Computed values

Within GAM, TiNbVSn (F-43m) (remark: doubtful: it includes the strain energy of another functional's geometry) is found to have a formation energy of -0.25 eV per atom.

Within DFT-PBEsol, a neutral Ag vacancy (site 4 of 4) in Ag7In3 (P-1) (30-atom cell, In-rich) is found to have a formation energy of 0.53 eV.

Within DFT-r2SCAN, the (010) surface of Ga2SSeTe (Cm) (9.7 Å film) is found to have a calculated band gap of 1.96 eV.

Co6NiPd (Pmm2) was studied in DFT-PBEsol, where its density equals 9.798 g/cm³, its mean distance to the nearest neighbour equals 2.434 Å, its mean distance from Ni to its 12 nearest neighbours equals 2.519 Å and its mean distance from Pd to its 12 nearest neighbours equals 2.533 Å.

Within r2SCAN+SOC, a ScPt2In(110) slab (P4/mmm) (film 21.9 angstroms in thickness) is found to have a work function of 4.28 eV.

A neutral Cu vacancy in CuAu2Te4 (C2/m) (28-atom cell) was studied in DFT-r2SCAN, where its density of states within about 0.4 eV of the Fermi level equals 0.487 states/eV per atom.

a low-cristobalite aluminium orthophosphate(110) slab (film 5.1 angstroms in thickness) was studied in LAK (remark: doubtful: it includes the strain energy of another functional's geometry), where its surface energy equals 0.76 J/m².

PrAlH6 (R-3m) was studied in DFT-HSE06, where its net magnetic moment equals 0.25 μB per atom.